DFT results

[r2SCAN+rVV10] Sc2Te0.312Se2.688 [Fddd], random alloy: mixing enthalpy ΔH_mix = 8.5 meV atom⁻¹, regular-solution interaction parameter = 0.152 eV per shared site, crystallographic density Dx = 4.65 g cm⁻³, deviation from Vegard's law, (V − V_Vegard)/V_Vegard = 0.1 %
[r2SCAN meta-GGA] Ta1−xAux (x = 0.75) [Im-3m], random alloy (remark: The cell didn't keep the structure that is given, since its atoms lie 0.41 Å (rms) from their sites and it was strained by 12%, so its values are those of a distorted form): mixing enthalpy ΔH_mix = 6.8 meV atom⁻¹, regular-solution interaction parameter = 0.036 eV per shared site, crystallographic density Dx = 18.3 g cm⁻³, deviation from Vegard's law, (V − V_Vegard)/V_Vegard = 0.8 %
[r2SCAN meta-GGA] ScxV1−xN (x = 0.25) [Fm-3m], random alloy: mixing enthalpy ΔH_mix = 21.9 meV atom⁻¹, regular-solution interaction parameter = 0.233 eV per shared site, crystallographic density Dx = 5.55 g cm⁻³, deviation from Vegard's law, (V − V_Vegard)/V_Vegard = -0.1 %
[r2SCAN meta-GGA] Ta1.5Nb1.5B2 [P4/mbm], random alloy: mixing enthalpy ΔH_mix = -0.1 meV atom⁻¹, regular-solution interaction parameter = -0.001 eV per shared site, crystallographic density Dx = 11.37 g cm⁻³, deviation from Vegard's law, (V − V_Vegard)/V_Vegard = 0.0 %
[r2SCAN meta-GGA] ScxY1−xAlO3 (x = 0.125) [Pnma], random alloy: mixing enthalpy ΔH_mix = 7.9 meV atom⁻¹, regular-solution interaction parameter = 0.359 eV per shared site, crystallographic density Dx = 5.22 g cm⁻³, deviation from Vegard's law, (V − V_Vegard)/V_Vegard = 0.2 %
[r2SCAN meta-GGA] (AlxSc1−x)2O3 (x = 0.75) [R-3c], random alloy: mixing enthalpy ΔH_mix = 63.6 meV atom⁻¹, regular-solution interaction parameter = 0.848 eV per shared site, crystallographic density Dx = 3.97 g cm⁻³, deviation from Vegard's law, (V − V_Vegard)/V_Vegard = 0.5 %
[r2SCAN meta-GGA] LaLuxSc1−xO3 (x = 0.875) [Pnma], random alloy: mixing enthalpy ΔH_mix = 3.2 meV atom⁻¹, regular-solution interaction parameter = 0.144 eV per shared site, crystallographic density Dx = 7.93 g cm⁻³, deviation from Vegard's law, (V − V_Vegard)/V_Vegard = 0.1 %
[r2SCAN+U] LuVxNi1−xO3 (x = 0.25) [Pnma], random alloy: mixing enthalpy ΔH_mix = -79.3 meV atom⁻¹, regular-solution interaction parameter = -2.114 eV per shared site, net spin magnetic moment per atom = 0.25 μB per atom, crystallographic density Dx = 8.74 g cm⁻³, deviation from Vegard's law, (V − V_Vegard)/V_Vegard = 1.7 %
[r2SCAN meta-GGA] Co21GeWB6 [Fm-3m], random alloy: mixing enthalpy ΔH_mix = -2.5 meV atom⁻¹, regular-solution interaction parameter = -0.147 eV per shared site, net spin magnetic moment per atom = 0.87 μB per atom, crystallographic density Dx = 9.21 g cm⁻³, deviation from Vegard's law, (V − V_Vegard)/V_Vegard = 0.1 %
[r2SCAN meta-GGA] Nb3Te0.75Rh0.25 [Pm-3n], random alloy: mixing enthalpy ΔH_mix = 24.7 meV atom⁻¹, regular-solution interaction parameter = 0.528 eV per shared site, crystallographic density Dx = 9.22 g cm⁻³, deviation from Vegard's law, (V − V_Vegard)/V_Vegard = 0.2 %
[r2SCAN+U] Ta2V0.917Ni0.083O6 [P42/mnm], random alloy: mixing enthalpy ΔH_mix = 0.2 meV atom⁻¹, regular-solution interaction parameter = 0.022 eV per shared site, crystallographic density Dx = 8.12 g cm⁻³, deviation from Vegard's law, (V − V_Vegard)/V_Vegard = -0.1 %
[r2SCAN meta-GGA] CaxMg1−xO (x = 0.892) [Fm-3m], random alloy: mixing enthalpy ΔH_mix = 38.1 meV atom⁻¹, regular-solution interaction parameter = 0.792 eV per shared site, crystallographic density Dx = 3.39 g cm⁻³, deviation from Vegard's law, (V − V_Vegard)/V_Vegard = 0.7 %
[r2SCAN+rVV10] CuAl(Te1−xSx)2 (x = 0.625) [I-42d], random alloy: mixing enthalpy ΔH_mix = 58.0 meV atom⁻¹, regular-solution interaction parameter = 0.495 eV per shared site, crystallographic density Dx = 4.43 g cm⁻³, deviation from Vegard's law, (V − V_Vegard)/V_Vegard = -0.2 %
[r2SCAN meta-GGA] Ni1.5Cu1.5Pt [Pm-3m], random alloy: mixing enthalpy ΔH_mix = 36.2 meV atom⁻¹, regular-solution interaction parameter = 0.193 eV per shared site, net spin magnetic moment per atom = 0.36 μB per atom, crystallographic density Dx = 12.86 g cm⁻³, deviation from Vegard's law, (V − V_Vegard)/V_Vegard = 0.2 %
[r2SCAN+U] ZnxMn1−xV2O4 (x = 0.75) [I4_1/a], random alloy: mixing enthalpy ΔH_mix = 1.0 meV atom⁻¹, regular-solution interaction parameter = 0.039 eV per shared site, crystallographic density Dx = 5.05 g cm⁻³, deviation from Vegard's law, (V − V_Vegard)/V_Vegard = 0.0 %
[r2SCAN meta-GGA] ScS1−xAsx (x = 0.267) [Fm-3m], random alloy: mixing enthalpy ΔH_mix = -10.2 meV atom⁻¹, regular-solution interaction parameter = -0.104 eV per shared site, crystallographic density Dx = 3.98 g cm⁻³, deviation from Vegard's law, (V − V_Vegard)/V_Vegard = 0.3 %